Calculated properties

r²SCAN gives the asymmetric 27.8° grain boundary (2 -8 7)/(-10 4 1) (Σ13) in fcc Rh a radius of the largest interstitial hole, to the nearest nucleus of 2.17 Å.
r2SCAN on r2SCAN+rVV10 geometries predicts that a Hf atom (in Cl3Hf; bonded to 3 Cl, and to 4 N of the surface) of the adsorbed product of the step N-H* + HfCl4 → N-HfCl3* + HCl on (0001)-oriented β-Si3N4 with surface concentrations of 6.0 × 10¹⁴ NH2/cm² and 6.0 × 10¹⁴ NH/cm² (adsorption density 0.67 nm⁻²) (remark: the product may have lower forms; less sure, as electrons probably drifted into a level that the hole pulls down) has a Bader charge of Hf (with the core hole, counting its charge) of 2.44 e and an adsorbate's gain of Bader electrons with the core hole (which overstates the charge transfer) of 0.57.
r²SCAN predicts that Mn on Ga's site in zinc-blende GaAs (space group F-43m) (net spin 4 μB at charge 0 and 5 μB at charge -1) (remark: depends on the cell's size; from an extrapolated curve; such barriers missed their lab check, and real ones can be far lower) has a classical capture barrier from the configuration-coordinate curves (hole capture at charge -1) of 0.08 eV.
ωB97X-D3(BJ) gives gaseous Al(tBu)Cl2⁻ (doublet, anion of: (tert-butyl)dichloroaluminium) a zero-point energy of 3.362 eV.
transition-state theory on rev-vdW-DF2//r2SCAN+rVV10 predicts that the reaction HfCp(NMe2)3 → Hf(C5H5)(NMe2)2* + NMe2* (HfCp(NMe2)3 = (cyclopentadienyl)tris(dimethylamido)hafnium) at a full inhibitor layer of 1-hexyne (bound by BuCCH → C6H9* + ½ H2; 6.1 per nm²), less one molecule per cell, on clean (111) surface of copper (at a gas pressure of 10 Pa, in a 1.48 nm² simulation cell) (remark: not checked against measurements; a surface atom is drawn up, over an unknown barrier; from a constrained structure, not a true saddle; the final products' energy is unknown; with estimated vibrations) has a log10 of the net rate per site in s⁻¹, ignoring competing reactions (150 °C) of -52.6, a log10 of the net rate per site in s⁻¹, ignoring competing reactions (250 °C) of -43.6 and a log10 of the net rate per site in s⁻¹, ignoring competing reactions (350 °C) of -37.4.
HSE predicts that an O vacancy defect next to a Mg-for-Hf substitution in m-HfO2 (charge -1, spin 1/2, on the O site with 3 Hf at a mean 2.08 Å, about C1 symmetry, nucleus: O with 2 Hf at 1.99 to 2.01 Å and 1 Mg at 2.11 Å, 3.63 Å from the atom with the most spin) has a net p spin on the atom (in its PAW sphere) of 0.010 electrons.
harmonic transition-state theory on optB88-vdW//rev-vdW-DF2 predicts that the elementary step MoO2Cl* + * → MoOCl* + O* on Mo5Si3(110) with Si termination (remark: the same calculation in rev-vdW-DF2 missed its lab check on barriers; the saddle has no imaginary mode on a rigid slab) has a log10 of the forward rate constant in s⁻¹ (200 °C) of 10.1, a log10 of the forward rate constant in s⁻¹ (300 °C) of 10.8, a log10 of the forward rate constant in s⁻¹ (400 °C) of 11.2 and a log10 of the backward rate constant in s⁻¹ (300 °C, per site at unit coverages) of 7.5.
r2SCAN+rVV10 gives polar orthorhombic (Pca21) HfO2 with Ti on 12.5% of the cation sites ((111) thin film under +2% biaxial strain, one quasirandom Hf28Ti4O64 supercell) a mean Bader charge of Ti of 2.36 e, a mean Bader charge of Hf of 2.73 e and a mean Bader charge of O of -1.34 e.
r²SCAN gives an O atom (bonded to 3 In and 1 Ga; 2.87 Å from the defect) at interstitial H (charge +1; as a hydroxyl; nearest metals Zn at 2.5 Å, In at 2.6 Å, Zn at 2.6 Å, In at 2.8 Å and In at 3.0 Å) in low-density a-InGaZnO4 model with ρ = 4.75 g·cm⁻³ (remark: such values missed their lab check; a learned potential made the glass; the sign means little, as η is near 1) a quadrupole coupling C_Q of ¹⁷O of 2.14 MHz and a field-gradient asymmetry η of 0.96.
r2SCAN+rVV10 gives a shorted capacitor of tetragonal (P4mm) BaTiO3 (001) between RuO2-ended SrRuO3(001) electrodes (17 cation planes thick, ending in BaO, cubic perovskite SrRuO3 strained to fit the film, abrupt single-domain model, with La in place of all the outermost cations at its top interface, polarized away from the top interface, planes counted from the interface that the polarization points away from) (remark: not checked against measurements) a density of states at the Fermi level in cation plane 13 of 2.2e-05 per eV per cation, a density of states at the Fermi level in cation plane 14 of 0.0037 per eV per cation, a density of states at the Fermi level in cation plane 15 of 0.00081 per eV per cation, a density of states at the Fermi level in cation plane 16 of 0.056 per eV per cation and a density of states at the Fermi level in cation plane 17 of 0.026 per eV per cation.
ωB97X-D3(BJ) gives gaseous Al(tBu) (name: (tert-butyl)aluminium) a Hirshfeld charge on the Al atom of 0.21 e and a Hirshfeld charge on the tert-butyl ligand of -0.21 e.
CCSD(T) with measured sublimation enthalpies gives the reaction MoO2I2(g) + Si2H6(g) → Mo(s) + 2 SiO(g) + 3 H2(g) + 2 I(g) a reaction enthalpy at 298 K of 4.07 eV.
CCSD(T)//ωB97X-D3(BJ) gives dissociative electron capture by gaseous CH4 to give CH3 + H⁻ (remark: not checked against measurements) a thermochemical threshold energy at 0 K of 3.71 eV.
r2SCAN+rVV10 predicts that a gain peak (mostly the O-H stretch of hydrogen-bonded OH bonded to two Al and Hf; the higher in wavenumber of 2 such) in the infrared difference spectrum (after less before, reacting groups only, field normal to the surface, 20 cm-1 line width) of the step O-HfCl3* + H2O → O-HfCl2(OH)* + HCl (earlier: HfCl4 binds at O-H and loses Cl as HCl) on hydroxylated α-Al2O3(0001) surface with 15.3 bridging OH groups per nm² (lateral cell size 1.4 nm²) (remark: not checked against measurements; the product may have lower forms) has an infrared intensity gained (per cell, as that of one line of the same height) of 3.7 km/mol.
HSE predicts that the La_Hf substitutional defect in the TaC(001)/m-HfO2(001)/TaC(001) heterostructure (in the m-HfO2 dielectric, 8.4 Å from the terminating plane of the electrode at interface 1, first shell of 7 O, density per area 7.5×10¹³ cm⁻²) (remark: one site in one model) has a charge state at the electrode's Fermi level of -1 e, a number of Bader electrons that the electrode gains from the defect of -0.36, a length of the La atom's shortest bond, to O of 2.23 Å and a Bader charge of the La atom of 2.19 e.
B2GP-PLYP-D3(BJ)//ωB97X-D3(BJ) gives gaseous GeH2MeCl (name: chloro(methyl)germane) (remark: not checked against measurements; the ion is at best metastable; a dipole-bound anion wouldn't show in this basis) an adiabatic electron affinity of -0.11 eV.
r²SCAN gives O at the coincidence interface of Rh(111) with N-terminated TiN(111) (most stable site, one solute atom per 1.00 nm², matched at 16:13 surface cells, rotated by 13.9°, TiN strained by -0.4% and -0.4%) (remark: an idealized interface, with no sites tried inside the TiN) a shortest O-Rh distance from the solute of 1.97 Å, a Bader charge of the O solute of -0.81 e and a Voronoi volume of the O solute of 12.6 Å³.
ωB97M(2)//PBE0-D3(BJ) predicts that the gas-phase reaction P(nPr)3 → P(nPr)2 + nPr has a bond dissociation enthalpy at 298 K of 305.5 kJ/mol.
r2SCAN+rVV10 gives a vacuum-separated ZrO2 (101) slab containing 8 cation planes and constructed from the non-centrosymmetric orthorhombic structure (space group Pca2_1) (polar c axis, coverage of 3 HCl per 37 Å² on each face) (remark: not checked against measurements; it may have no barrier to the lower form; only metastable) a mean cation Bader charge in cation layer 1 (counted from the polarization's positive face) of 2.60 e, a mean cation Bader charge in cation layer 2 (counted from the polarization's positive face) of 2.65 e, a mean cation Bader charge in cation layer 3 (counted from the polarization's positive face) of 2.67 e, a mean cation Bader charge in cation layer 4 (counted from the polarization's positive face) of 2.68 e, a mean cation Bader charge in cation layer 5 (counted from the polarization's positive face) of 2.69 e and a mean cation Bader charge in cation layer 6 (counted from the polarization's positive face) of 2.68 e.
scalar-relativistic r2SCAN gives an isolated pair of neutral Al and Zr atoms (lowest electronic state found, spin-unrestricted) a net number of unpaired spins (0.2 Å apart) of 3, a net number of unpaired spins (0.25 Å apart) of 1, a net number of unpaired spins (0.3 Å apart) of 1, a net number of unpaired spins (0.35 Å apart) of 1, a net number of unpaired spins (0.4 Å apart) of 1 and a net number of unpaired spins (0.45 Å apart) of 1.
harmonic transition-state theory on r2SCAN+rVV10//rev-vdW-DF2 predicts that CH2CHC(CCH)CHC(ads) → CHCHC(CCH)CHC(ads) + H(ads) on the Ru(10-15) surface (remark: the same calculation in rev-vdW-DF2 missed its lab check on barriers) has a log10 of the forward rate constant in s⁻¹ (200 °C) of 7.8, a log10 of the forward rate constant in s⁻¹ (300 °C) of 8.7, a log10 of the forward rate constant in s⁻¹ (400 °C) of 9.3 and a log10 of the backward rate constant in s⁻¹ (300 °C, per site at unit coverages) of 7.1.
RPBE//rev-vdW-DF2 gives the formation of cyclo[CH(SiI)CHCHCHCH]* and I* from cyclo[CH(SiI2)CHCHCHCH]* on the Si termination of IrSi(011) (lattice constants b < a < c) an activation barrier from the adsorbed reactant of 0.06 eV.
TASK on r2SCAN+rVV10 geometries gives a shorted capacitor of polar (Pca21) Hf0.5Zr0.5O2 (001) between Mo(110) electrodes (8 cation planes thick, ordered alloy, bcc Mo strained to fit the film, abrupt single-domain model, polarization counted from cubic fluorite, with 1/2 O added and 1/2 H added for each outermost cation at its top interface, polarized toward the top interface) (remark: the same calculation in HSE06 missed its lab check) an electron barrier (interface that the polarization points away from) of 1.92 eV, an electron barrier (interface that the polarization points toward) of 1.79 eV, a hole barrier (interface that the polarization points away from) of 3.42 eV and a hole barrier (interface that the polarization points toward) of 3.54 eV.
GGA-PBEsol predicts that Lu-doped layered hexagonal GaN (41.7% of cation sites, layers held flat) (fully relaxed, single Ga28Lu20N48 SQS) (remark: not checked against measurements) has a lattice constant a of 3.574 Å and a lattice constant c of 4.656 Å.